When ordered YP0.8Sb0.2 in R-3m (-3% equibiaxial strain in (10-10)) is calculated with r2SCAN, the (10-10) out-of-plane strain is 2.155 %.
We ran LDA on a sheet of As4S3Te3 (+1.5% biaxial strain in its plane) and found that its conduction-band effective mass is 0.11 m_0.
We ran PBEsol on F6Ni2Pb in P-31m (remark: doubtful) and found that its conduction-band effective mass is 2.89 m_0.
When Cr6Ti7 in R-3m is calculated with rVV10 (remark: doubtful: it includes the strain energy of another functional's geometry), the formation energy is 0.0 eV/atom.
We ran r2SCAN on HfS in P63/mmc and found that its C13 is 96.58 GPa, its C33 is 303.0 GPa, its C44 is 162.5 GPa, its Poisson's ratio from the Hill-averaged bulk and shear moduli is 0.243, its polycrystalline P-wave velocity is 5.291 km/s and its polycrystalline transverse sound velocity is 3.083 km/s.
When BrH4P in P4/nmm is calculated with rev-vdW-DF2, the calculated Eg (direct) is 4.144 eV.
When Pb4O2TeSe in Amm2 is calculated with WC, the calculated Eg (direct) is 1.117 eV.
When FeIrTa2V4 in Pm (+1% strain applied along the [010] axis) is calculated with HSE06, the D(E) averaged from about 0.2 eV below to about 0.2 eV above EF is 0.422 states/eV per atom.
When ordered BeZnS0.5Te1.5 in R3m (+2.25% shear deformation between [11-20] and [0001]) is calculated with PBEsol, the ΔE vs. the undeformed cell is 1.035 meV atom⁻¹ and the shear stress is 0.646 GPa.
When C22H12N2O2S in P-1 (under 1.5 GPa) is calculated with r2SCAN+D3(BJ) (remark: without LO-TO splitting), the ω_max(Γ) is 3276 cm⁻¹.
We ran TPSSh on F4V in P21/c (FM state) and found that its magnetization M is 0.2 μB per atom.
We ran r2SCANh on CdF6Mo in R-3 and found that its calculated band gap is 1.7 eV.
When Pb2CaNP in P4/mmm is calculated with PBEsol, the D(E) averaged from about 0.2 eV below to about 0.2 eV above EF is 0.375 states/eV per atom.
When Co3Mo in P4/mmm is calculated with r2SCAN, the calculated band gap is 0.0 eV.
We ran r2SCAN+D3(BJ) on C3H7PO2 in P-1 (under 3 GPa) (remark: doubtful) and found that its conduction-band effective mass is 3.90 m_0.
We ran HSE06 on AlMg4Pt3 in P4/mmm (keeping the Mg4Pt3In lattice) and found that its D(E) averaged from about 0.2 eV below to about 0.2 eV above EF is 0.273 states/eV per atom.